{"formula": "diamond (C)", "case": "gadolinium at a substitutional site (GdC), neutral, 1 unpaired electron", "xc": "r2SCAN", "remark": "the force constants are rough; its structure depends on the supercell's size", "stretching force constant between gadolinium and each of its 2 nearest carbon atoms [eV/Å²]": 26.9, "Gd–C stretching force constant for the 3rd nearest C atom [eV/Å²]": 26.4, "spring constant along the line from gadolinium to the 4th closest carbon atom [eV/Å²]": 25.1}